Simulation summary

crystal & symmetry & functional & result \\
\hline
Ru$_{3}$ULa$_{2}$ & P6$_{3}$/mmc & GGA-PBEsol & minimum plasma frequency over all directions 1.68 eV; highest Drude plasma frequency along any direction 2.26 eV; v$_{F}$ (rms) 2.45 10⁵ m/s; ρλ figure of merit 36.6 10⁻¹⁶ Ω m²; best-axis ρλ product 25.7 10⁻¹⁶ Ω m²; ρ × λ (worst-case axis) 46.3 10⁻¹⁶ Ω m² \\
ordered Mg$_{0.5}$Cd$_{0.5}$ & Pmma & r²SCAN & minimum plasma frequency over all directions 6.12 eV; highest Drude plasma frequency along any direction 7.34 eV; v$_{F}$ (rms) 11.59 10⁵ m/s; ρλ figure of merit 13.2 10⁻¹⁶ Ω m²; best-axis ρλ product 11.5 10⁻¹⁶ Ω m²; ρ × λ (worst-case axis) 15.4 10⁻¹⁶ Ω m² \\
GaPt$_{2}$Li & Fm$\bar{3}$m & GGA-PBE & minimum plasma frequency over all directions 6.48 eV; highest Drude plasma frequency along any direction 6.48 eV; v$_{F}$ (rms) 6.17 10⁵ m/s; ρλ figure of merit 9.1 10⁻¹⁶ Ω m²; best-axis ρλ product 9.1 10⁻¹⁶ Ω m²; ρ × λ (worst-case axis) 9.1 10⁻¹⁶ Ω m² \\
IrCa$_{4}$N$_{3}$ & P2$_{1}$/m & GGA-PBEsol & minimum plasma frequency over all directions 0.08 eV; highest Drude plasma frequency along any direction 5.84 eV; v$_{F}$ (rms) 8.62 10⁵ m/s; ρλ figure of merit 37.2 10⁻¹⁶ Ω m²; best-axis ρλ product 12.4 10⁻¹⁶ Ω m²; degree of current spin polarization (negative when minority-spin dominated) 0.0 % \\